Simulation summary

[PBEsol] layered lithium nickel dioxide, -0.8% biaxial strain in the (0001) plane: cell parameter a = 2.835 Å, unit cell dimension c = 14.07 Å, theoretical density = 4.966 g/cc, average nearest-neighbour interatomic distance = 1.978 Å, minimum first-shell distance around Ni = 1.941 Å, maximum first-shell Ni–neighbour separation r_max = 1.941 Å; vs lab value: unstrained LiNiO2 (layered, R-3m): density 4.8 g/cm³ (theoretical (crystallographic) density); unstrained LiNiO2 (layered, hexagonal, R-3m): a = 2.88, c = 14.18 Å
[PBE] Co8Sn4Tb3 (P63mc): cell parameter a = 8.916 Å, unit cell dimension c = 7.454 Å
[PBEsol] Mg2CdZn3O6 (R3): cell parameter a = 5.736 Å, unit cell dimension c = 15.71 Å, theoretical density = 5.043 g/cc, average nearest-neighbour interatomic distance = 1.982 Å
[PBE] AuIn3Ni2 (Cmmm), -1% uniaxial strain along [010]: cell parameter a = 5.692 Å, lattice parameter b = 9.082 Å, unit cell dimension c = 4.484 Å, theoretical density = 9.438 g/cc, average nearest-neighbour interatomic distance = 2.685 Å, minimum first-shell distance around Au = 2.680 Å
[PBE+U] BiCo2MnO6 (Cmcm): cell parameter a = 7.956 Å, lattice parameter b = 12.33 Å, unit cell dimension c = 5.460 Å
[LDA] IrPd3 (P-6m2): cell parameter a = 2.709 Å, unit cell dimension c = 17.80 Å, theoretical density = 15.02 g/cc, average nearest-neighbour interatomic distance = 2.701 Å, minimum first-shell distance around Pd = 2.693 Å, maximum first-shell Pd–neighbour separation r_max = 2.739 Å
[PBEsol] TaTi4C5 (R-3m), -0.75% biaxial strain in the (0001) plane: cell parameter a = 3.043 Å, unit cell dimension c = 37.53 Å, theoretical density = 7.158 g/cc, average nearest-neighbour interatomic distance = 2.149 Å, minimum first-shell distance around C = 2.136 Å, maximum first-shell C–neighbour separation r_max = 2.183 Å
[PBEsol] lanthanum scandium oxide (I4/mcm), at 5 GPa: cell parameter a = 5.586 Å, unit cell dimension c = 8.058 Å, theoretical density = 6.124 g/cc, average nearest-neighbour interatomic distance = 2.119 Å, minimum first-shell distance around La = 2.448 Å, maximum first-shell La–neighbour separation r_max = 2.448 Å; vs lab value: LaScO3 (perovskite, Pnma) at ambient pressure: density 5.786 g/cm³ (from unit-cell volume)
[PBEsol] MnNiRhSn (F-43m), at 5 GPa: cell parameter a = 6.052 Å, theoretical density = 10.04 g/cc, average nearest-neighbour interatomic distance = 2.621 Å, minimum first-shell distance around Sn = 2.621 Å, maximum first-shell Sn–neighbour separation r_max = 2.621 Å, volume change = -2.607 %
[PBEsol] BiO6Pb2V (P4/mmm) (remark: not the ground state): cell parameter a = 4.157 Å, unit cell dimension c = 8.117 Å, theoretical density = 9.120 g/cc, average nearest-neighbour interatomic distance = 2.116 Å, minimum first-shell distance around V = 1.788 Å, maximum first-shell V–neighbour separation r_max = 1.788 Å
[PBE+U] CoO8Pb2V2 (P21/m): cell parameter a = 7.596 Å, lattice parameter b = 6.424 Å, unit cell dimension c = 8.986 Å, angle between the a and c axes of the conventional cell = 112.5 deg
[PBE] MgO3Zn2 (Pmm2): cell parameter a = 3.275 Å, lattice parameter b = 9.808 Å, unit cell dimension c = 4.583 Å, theoretical density = 4.581 g/cc, average nearest-neighbour interatomic distance = 1.992 Å